First-principles data

Within r2SCANh, Mg7Be8InS16 (space group P2) is found to have a theoretical band gap with spin-orbit coupling of 1.87 eV, a density of 2.47 g/cm³ and an energy above competing phases of 93 meV/atom.

Zn8Ge6IrNbO24 (space group P-1) was studied in r2SCANh, where its theoretical band gap with spin-orbit coupling equals 1.65 eV, its density equals 7.10 g/cm³ and its energy above competing phases equals 128 meV/atom.

Within HSE06+D3, Ca2Hg5Cd5O10(OH)2Cl2 (space group R3m) is found to have a theoretical band gap with spin-orbit coupling of 2.41 eV and an energy above competing phases of 27 meV/atom.

BiIn$_{15}$Mo$_8$O$_{48}$ (space group Cmm2, #35) was studied in hybrid DFT (HSE06), where its theoretical band gap with spin-orbit coupling equals 1.92 eV and its density equals 6.48 g/cm³.

Within hybrid DFT (HSE06), Ba$_7$YF$_{17}$ (space group F-43m, #216) is found to have a theoretical band gap with spin-orbit coupling of 8.22 eV.

Hf22TaNbO24N16 (space group Pm) was studied in r2SCANh, where its theoretical band gap with spin-orbit coupling equals 1.49 eV, its density equals 9.04 g/cm³ and its energy above competing phases equals 69 meV/atom.

Zr$_8$W$_{16}$O$_{63}$Se (space group R3, #146) was studied in hybrid DFT (HSE06), where its theoretical band gap with spin-orbit coupling equals 3.33 eV.

Ge$_8$Te$_7$Se (space group R3m, #160) was studied in hybrid DFT (HSE06), where its theoretical band gap with spin-orbit coupling equals 0.53 eV.

In$_{15}$IrSi$_8$O$_{40}$ (space group P2, #3) was studied in r2SCANh, where its theoretical band gap with spin-orbit coupling equals 1.68 eV, its density equals 5.13 g/cm³ and its energy above competing phases equals 83 meV/atom.

Ga$_{13}$Al$_{14}$Ge$_2$As$_{27}$ (space group R3, #146) was studied in r2SCANh, where its theoretical band gap with spin-orbit coupling equals 1.24 eV, its density equals 4.50 g/cm³ and its energy above competing phases equals 27 meV/atom.

Within r2SCANh, TlAgMg$_{24}$Cd$_6$O$_{32}$ (space group Cm, #8) is found to have a theoretical band gap with spin-orbit coupling of 1.90 eV, a density of 4.23 g/cm³ and an energy above competing phases of 124 meV/atom.

Cd$_8$GaP$_{15}$ (space group P1, #1) was studied in r2SCANh, where its theoretical band gap with spin-orbit coupling equals 0.97 eV, its density equals 4.22 g/cm³ and its energy above competing phases equals 79 meV/atom.

Sr24MnNbW6N32 (space group P1) was studied in r2SCANh, where its theoretical band gap with spin-orbit coupling equals 1.64 eV, its density equals 5.32 g/cm³ and its energy above competing phases equals 55 meV/atom.

Within r2SCANh, Y7Al16SbN24 (space group Pm) is found to have a theoretical band gap with spin-orbit coupling of 2.31 eV, a density of 4.22 g/cm³ and an energy above competing phases of 142 meV/atom.

Within hybrid DFT (HSE06), Mg$_{16}$Zr$_7$SbO$_{32}$ (space group P2/m, #10) is found to have a theoretical band gap with spin-orbit coupling of 2.31 eV.

Within hybrid DFT (HSE06), Ti$_8$Ge$_{16}$O$_{47}$Se (space group P1, #1) is found to have a theoretical band gap with spin-orbit coupling of 3.84 eV, a density of 4.18 g/cm³ and an energy above competing phases of 48 meV/atom.